First-principles data

1. NbFe2In (110) (Fm-3m), 8.6-Å-thick slab: LDA density of states within about 0.2 eV of the Fermi energy 1.027 states/eV per atom, spin polarization near the Fermi level -40.36 %, maximum local spin moment 1.859 Bohr magnetons
2. In5Ga3Te4Se4 (Cm), sheet, 1 layer: HSE06+D3(BJ) (remark: doubtful) E_vac − E_CBM 3.98 eV
3. Ag3CuAl2 (110) (P4mm), 6.4-Å-thick slab: PBEsol density of states within about 0.2 eV of the Fermi energy 0.272 states/eV per atom
4. Pd2AuSnSb (P3m1), Ga at the Sn position, 1-in-6 replacement: r²SCAN a-axis length 4.459 Å, c 5.675 Å, average distance from the dopant site to its 6 nearest neighbors 2.603 Å, per-atom volume change ΔV/V_0 -1.502 %
5. In3Ga2N5 (R3m), neutral interstitial N, 30-atom host supercell: r²SCAN maximum host-atom displacement 0.695 Å
6. Zr2NiSi2 (C2/m), In at the Si position (4-fold site), 1-in-12 replacement: r²SCAN (remark: doubtful: the average over energy may be far from the value at the Fermi level itself, and can even change the other way) density of states within about 0.4 eV of the Fermi energy 0.513 states/eV per atom
7. Ca2AuGa (Fm-3m), neutral Ga vacancy, relative to the pure elements, supercell of 32 atoms: PET-MAD-S 1.6 (machine-learned potential) energy of formation 0.37 eV
8. Rh3Ni4 (I4/mmm): r²SCAN magnetic moment 0.86 μ_B/atom
9. Ti7As2S2 (Imm2), neutral S vacancy, relative to the pure elements, supercell of 33 atoms: PBEsol energy of formation 4.88 eV
10. Fe2Co3Ga (10-10) (P-3m1), 10.3-Å-thick slab: LDA (remark: doubtful: it includes the strain energy of another functional's geometry) γ_surf 3.19 J/m²
11. Co2AlGe2, (0001) film, about 9 Å thick (on the ordered crystal's own axes), with Sn for the outermost Ge: SCAN+rVV10 density of states within about 0.2 eV of the Fermi energy 0.623 states/eV per atom
12. Bi2CN17 (P1), far pair: r2SCAN+D3(BJ) net magnetic moment of the simulation cell (spin only) 2 Bohr magnetons, maximum local spin moment 0.244 Bohr magnetons, defect–defect interaction energy (negative if attractive) -0.020 eV